DFT results

α-cristobalite SiO2(101) with 4.9 F atoms per nm², ligand transfer F* + B(CH3)3 → CH3* + BF(CH3)2, which hands CH3 to a top Si atom (originally bonded to 3 O and 1 F), in-plane supercell area: 1.63 nm2 / RPBE//r²SCAN+rVV10 (remark: r2SCAN+rVV10 missed its lab check on barriers) / intrinsic barrier from the adsorbed state: 2.04 eV / TS energy relative to separated reactants: 2.28 eV / activation energy of the reverse reaction, measured from the adsorbed products: 2.35 eV / overall activation energy with desorption included, taken as the largest climb from any state to a later one: 2.28 eV
SiH4 adsorbate on RhSi(011) in the MnP structure type (axis setting b < a < c), Si-terminated and precovered with 15.2 Si atoms per nm², periodic surface cell of 1.58 square nanometres / r²SCAN+rVV10//rev-vdW-DF2 (remark: the same calculation in rev-vdW-DF2 missed its lab check on clean surfaces) / energy of adsorption (negative = exothermic): -0.28 eV
the reaction H2O* → OH* + H* on Mo(321) precovered with 1.2 PhEt per nm², 1.67 nm² cell, PhEt: ethylbenzene / RPBE//rev-vdW-DF2 (remark: the clean surface's cell may differ in width) / change in apparent activation energy relative to the clean surface, both measured from the gas phase: 0.24 eV
amorphous Ga-Zn-O with Ga:Zn = 1:2, Zn atom (with a share of the trapped electrons; neighbours O at 1.97, 2.06 and 2.23 Å; nearest metal Ga at 2.57 Å; 3.48 Å from the defect) at an O vacancy holding one H (charge -1; as H on metal; the missing O was bonded to 1 Ga and 3 Zn; nearest metals Zn at 1.8 Å, Zn at 1.9 Å, Ga at 2.3 Å, Zn at 2.4 Å and Zn at 3.3 Å) / DFT-r2SCAN (remark: not checked against measurements; a learned potential made the glass; metals trap two of the electrons, and in HSE06 such forms are almost never as stable as charge +1; includes a lasting rearrangement of the glass; without the cell's charged background, about 0.2 eV higher per unit of positive charge; with the core hole its sign may differ) / Zn 1s binding energy shift without final-state effects, relative to the Zn average in the defect-free film: 0.71 eV / Zn 1s binding energy shift without final-state effects, relative to the same atom in the absence of the defect: 0.81 eV
Ti(CH3NCH2)(N(CH3)2)2Cp adsorbed on Si-terminated TiSi(210) (axes b < c < a) / rev-vdW-DF2 (remark: some starts fell apart, so it may be short-lived) / smallest bond length between Ti of the adsorbate and Si of the surface: 2.69 Å / smallest bond length between C of the adsorbate and Ti of the surface: 2.28 Å / smallest bond length between H of the adsorbate and Ti of the surface: 2.11 Å / maximum Ti-N bond length within the adsorbate: 2.57 Å
aqueous reaction HF + H16GeOSi9 (SMILES [OH][Ge]12[SiH2][SiH]3[SiH2][SiH]([SiH2][SiH]([SiH2]3)[SiH2]1)[SiH2]2) → H17FGeOSi9 (SMILES [OH][Ge]1([F])[SiH2][SiH]2[SiH2][SiH]([SiH3])[SiH2][SiH]([SiH2]2)[SiH2]1), pure water as a continuum only, non-dissociated solutes at 1 mol/L / ωB97M-V/C-PCM//B3LYP-D4 (remark: checked against only a few measurements) / Δ_rG(25 °C): -14.8 kJ mol⁻¹
hydroxylated monoclinic HfO2(-111) with terminal and bridging OH densities of 2.3 and 2.3 nm⁻² respectively, band of the bend of OH bonded to two Hf (the higher in wavenumber of 2 such; 2 modes per cell) at the reacting site before the step O-H* + MoOCl4 → O-MoOCl3* + HCl, slab model with a cell area of 1.3 nm² / rev-vdW-DF2 (remark: not checked against measurements; other bonds also changed, which the equation doesn't show) / I_IR per cell (E ⊥ surface): 1.4 km/mol
bixbyite indium sesquioxide, vacancy–zinc defect pair (V_In–Zn_In), 6-fold O-coordinated In site (mean distance 2.18 Å) and 6-fold O-coordinated In site (mean distance 2.19 Å), total magnetic moment 0 μB for q = -2 and 1 μB for q = -3, metastable configuration for q = -2 / DFT-r2SCAN (remark: one charge is never the lowest (negative U); a lower electronic state was found; the pair isn't bound at some charges; one vibration describes it poorly; such barriers missed their lab check, and real ones can be far lower) / classical thermal barrier for electron capture from the 1D configuration-coordinate model, starting charge state -2: 1.00 eV
atomically adsorbed hydrogen on F-covered TaSi2(10-12) (Si-terminated, initial F coverage 15.7 per nm²), periodic surface cell of 1.53 square nanometres / rev-vdW-DF2 (remark: the surface itself rearranges; the layer rearranges into a lower form than its reference; the layer has a lower arrangement that the search missed; the search may have missed a lower arrangement of the layer; may include a further rebuilding of the surface) / smallest bond length between H of the adsorbate and Si of the surface: 1.69 Å / smallest bond length between H of the adsorbate and Ta of the surface: 1.87 Å
a-InGaZnO (In:Ga:Zn = 3:2:1), 36 In atoms, defect-free, melt-quenched sample 4 / DFT-r2SCAN (remark: such values missed their lab check, which had only other elements; a learned potential made the glass) / all-site mean magnitude of C_Q (e²qQ/h) for ¹¹⁵In: 210 MHz / average magnitude of C_Q(¹¹⁵In) for the 14 In atoms bonded to 5 O: 198 MHz / average magnitude of C_Q(¹¹⁵In) for the 20 In atoms bonded to 6 O: 209 MHz
a single Ni adatom on monolayer MoSe2 / HSE06+D3(BJ)//r²SCAN+rVV10 (remark: the same calculation in r2SCAN+rVV10 missed its lab check on metal adatoms) / E_ads (vs. isolated atom, negative = bound): -2.117 eV
4H-SiC(11-20)/SiO2 interface structure, O vacancy (charge +1; spin moment 1 μB; 0.6 Å into the amorphous SiO2 from the interface; nearest its centre are Si at 1.5 Å, Si at 1.6 Å and O at 2.2 Å) in a stack / PBEsol on HSE06 geometries (remark: atoms' shifts narrowly missed their lab check; one small model of the interface) / defect-induced Si 2p core-level binding-energy shift without final-state effects, for an individual atom 3.4 Å from the defect centre: 0.47 eV / defect-induced O 1s core-level binding-energy shift without final-state effects, for an individual atom 3.5 Å from the defect centre: 0.45 eV / defect-induced Si 2p BE shift without final-state effects (one atom 3.6 Å from the defect center, lower signed value of the 2 site types there): 0.45 eV / defect-induced initial-state Si 2p binding-energy shift for one atom 3.6 Å from the defect center (higher-valued of 2 site types at that distance): 0.55 eV
monoclinic zirconium oxide (P21/c), nitrogen–gallium defect pair (N_O–Ga_Zr), charge -1, spin 1/2, on the O site with 3 Zr at a mean 2.09 Å, about C1 symmetry, nucleus: O with 3 Zr at 2.05 to 2.17 Å, 2.8 Å from the atom with the most spin / r²SCAN on HSE06 geometries (remark: this charge is never the stable one; in a test radical the isotropic part was over 25% off the all-electron value) / isotropic ¹⁷O hyperfine constant A_iso: -13.8 MHz / anisotropic part b of the ¹⁷O hyperfine interaction (A∥ = a_iso + 2b): -6.23 MHz
CH3OH* → CH3* + OH* on the Rh(111) surface with 1.9 (EtCp) nm⁻² preadsorbed, periodic surface cell of 1.57 square nanometres / rev-vdW-DF2 (remark: not checked against measurements) / reaction energy relative to isolated adsorbed species, without coadsorbate interactions: -0.13 eV
cubic diamond (carbon), vacancy–sulfur defect pair (V_C–S_C), M_tot = 1 μ_B at q = -1, M_tot = 0 μ_B at q = -2 / DD-r²SCAN + one-dimensional multiphonon theory with HSE06 coupling (remark: other routes probably dominate; such values missed their lab check badly, and real capture can be far faster) / direct nonradiative multiphonon electron capture cross section at room temperature, initial charge state -1: 2.6e-21 cm²
aluminum nitride, sulfur–lithium defect pair (S_N–Li_Al), charge 0, spin 1/2, about Cs symmetry, nucleus: Al with 4 N at 1.89 to 1.90 Å, 2.82 Å from the atom with the most spin / r²SCAN on HSE06 geometries (remark: the isotropic part lacks core polarization) / a_iso(²⁷Al): 6.66 MHz / ²⁷Al anisotropic hyperfine constant b (A∥ = a + 2b): 0.38 MHz
pristine (110) facet of rutile-phase SnO2, etch step F2(g) → F (on 1 O) + F (on 1 Sn) (F2 breaking its F-F bond), lateral cell size: 1.29 nm² / HSE06-D3(BJ)//r²SCAN+rVV10 (remark: sensitive to the slab's thickness) / calculated band gap of the thin slab before the reaction step, including surface states: 2.39 eV / E_HOMO (slab, before reaction, vs. vacuum): -8.66 eV / pre-reaction lowest unoccupied energy level of the slab with respect to vacuum: -6.28 eV / calculated energy gap E_g of the thin slab with its surface states after reaction, before product desorption: 2.36 eV
amorphous Ga-Zn-O with Ga:Zn = 1:5, O atom (bonded to 4 Zn at 1.96 to 2.07 Å), defect-free, melt-quenched sample 4 / DFT-r2SCAN (remark: such values missed their lab check; a learned potential made the glass) / nuclear quadrupole coupling constant C_Q of ¹⁷O: 1.77 MHz / EFG asymmetry parameter η: 0.45
wurtzite beryllia (P63mc), helium hopping between interstitial positions, path: the lowest for long-range travel along one line, charge 0 / DFT-HSE06 (remark: not checked against measurements) / ΔP_min, lowest principal value of the transition-state elastic dipole tensor less the orientational average of the ground-state one (P > 0 for expansion): -5.0 eV / intermediate principal value of the saddle-point elastic dipole tensor relative to the orientation-averaged ground state (positive = expansive): 7.1 eV / maximum eigenvalue of the elastic dipole difference P_saddle − ⟨P_gs⟩, with ⟨ ⟩ the average over orientations (positive = expansive): 7.1 eV
corundum-type gallia, selenium-for-oxygen substitution / DFT-HSE06 / closest selenium–gallium distance, charge state 0: 2.23 Å / Δr(Se) from the lattice site, q = 0: 0.12 Å
sinoite (disilicon dinitride oxide), cobalt-for-silicon substitution, spin-3 center in the +1 charge state, symmetry close to C1 / r²SCAN on HSE06 geometries / total cobalt spin population: 3.04 electrons / total nitrogen spin population: 2.33 electrons / total oxygen spin population: 0.55 electrons / total silicon spin population: 0.08 electrons
Hf0.5Zr0.5O2 in the tetragonal P42/nmc phase with 12.5% aluminum and 6.25% molybdenum substitution on the cation sublattice, relaxed lattice parameters and positions (zero stress), one Hf13Zr13Al4Mo2O64 SQS, no configurational averaging / HSE06 on r²SCAN+rVV10 geometries (remark: not checked against measurements; the tetragonal cell is distorted, and is tetragonal only on average) / calculated electronic band gap (counting any defect levels): 3.51 eV
the reactant complex of the gas-phase reaction Hf(MeCp)2(CH3)2 + SiF(OH)(OSiH3)2 → Hf(OSiF(OSiH3)2)(MeCp)(CH3)2 + MeCpH, singlet; second reactant: a molecular model of a silanol beside a fluoride; surface modeled: silica; MeCpH: 1-methylcyclopentadiene / ωB97X-D3(BJ) / Hf–C distance (bond broken in the reaction): 2.48 Å / Mayer bond order of the Hf–C bond broken in the reaction: 1.53 / H–O distance (bond broken in the reaction): 0.97 Å / Mayer bond order of the H–O bond broken in the reaction: 0.91 / r(Hf–O) for the bond made in the reaction: 5.38 Å / MBO of the Hf–O bond that forms in the reaction: 0.00
HF-assisted oxidation by H2O2 in water of the Si-Ge bond in a SiH3-GeH3 cluster representing SiGe, +3 explicit H2O, [preassociated etchant] = 1 M, stepwise oxidation / LC-ωPBE-D3(BJ)/SMD//B3LYP-D4 (remark: this method missed its lab check; the change with temperature is unreliable; ωB97M-V's barriers for Ge and SiGe are far above those from measured etch rates) / log10(k_Eyring/s⁻¹) per bond at 80 °C with 1 mol/L pre-associated etchant: -10.4
theta-aluminium oxide, hydrogen–nitrogen defect pair (H_i–N_O), charge +1, spin 1/2, on the O site with 3 Al at a mean 1.79 Å, about C1 symmetry, nucleus: O with 3 Al at 1.75 to 1.87 Å, 2.9 Å from the atom with the most spin / r²SCAN on HSE06 geometries (remark: this charge is never the stable one) / ¹⁷O NQCC: 3.51 MHz / N↑ − N↓ in the atom's Voronoi cell: 0.024 electrons
ruthenium metal (P63/mmc), Mn-N pair (Mn on Ru's site and interstitial N), 96-site cell, d_pair = 4.26 Å, 1 host neighbor in common, CN(N–Ru) = 6 / PBEsol on rescaled r²SCAN geometries (remark: not checked against measurements; the functionals find different magnetic states) / E_bind (> 0 attractive, < 0 repulsive): 0.051 eV
YAG (Y3Al5O12) (Ia-3d), Au on Al's site, on the 24d site with 4 O neighbours at a mean 1.77 Å, with the pure elements as reservoirs / r²SCAN with HSE06 band edges (remark: not checked against measurements) / defect formation energy with E_F halfway between the VBM and CBM: 10.28 eV / favored charge state for the Fermi level at the gap center: -1 e
the aqueous oxidation of the Si-H bond of SiH(NH2)2-H (a cluster model of hydrogen-rich nitride or polysilazane) by peracetic acid, 3 further explicit waters, etchant at 1 mol/L, multistep oxidation / ωB97M-V/C-PCM//B3LYP-D4 (remark: this method missed its lab check; the change with temperature is unreliable; probably overstates the barrier, as another protonated group would leave first) / log10(k_Eyring/s⁻¹) per bond at 80 °C with 1 mol/L etchant: 4.3
zinc(II) oxide, technetium-for-zinc substitution, charge +3, spin 1, about C3v symmetry, nucleus: O with 1 Tc at 1.98 Å and 3 Zn at 2.09 Å, 1.98 Å from the atom with the most spin / DFT-HSE06 / isotropic ¹⁷O hyperfine constant A_iso: -3.36 MHz / anisotropic part b of the ¹⁷O hyperfine interaction (A∥ = a_iso + 2b): 4.97 MHz / ¹⁷O NQCC: -2.68 MHz / EFG asymmetry parameter η: 0.00 / N↑ − N↓ in the atom's Voronoi cell: 0.109 electrons / s-projected spin magnetization within the atom's PAW sphere: 0.001 electrons
amorphous In-Zn-O with In:Zn = 5:1, In atom (bonded to 5 O; 2.71 Å from the defect) at an O vacancy (charge +2; the missing O was bonded to 3 In; nearest metals In at 2.1 Å, In at 2.1 Å, In at 2.7 Å, Zn at 3.0 Å and In at 3.8 Å) / LAK on r²SCAN geometries (remark: such values missed their lab check, which had only other elements; a learned potential made the glass) / C_Q (e²qQ/h) of ¹¹⁵In: -315 MHz
F transport along the coincidence interface of W(110) with TiN(111), N-terminated, coincidence-site match of 14:13 surface cells, θ = 0.8°, TiN strain 0.8%, -2.2% / RPBE (remark: the same calculation in r2SCAN missed its lab check; an idealized interface; metastable, as the host can rebuild around the defect) / excess energy of F on an interstitial site over the most favorable F configuration there: 1.51 eV
combined attack of HF and H3O⁺ on an AlF2(H2O)-NHAl(OH)2(H2O) cluster representing AlN with Al–N bond rupture in aqueous medium, microsolvated by 3 additional H2O, c(preassociated etchant) = 1 mol/L, entering ligand first adds to the metal center / ωB97M-V/C-PCM//B3LYP-D4 (remark: this method missed its lab check; the metal has fewer neighbors than in many solids, so may react far more easily than its film; the metal may hold too few waters; ωB97M-V's barriers on metals are below measured ones; forms with a further bridge, which can be much lower, were left out) / free energy of activation ΔG_act (25 °C, max. rise from reactants or any prior minimum): 39.8 kJ mol⁻¹ / log10(k_Eyring/s⁻¹) per bond at 25 °C with 1 mol/L pre-associated etchant: 5.8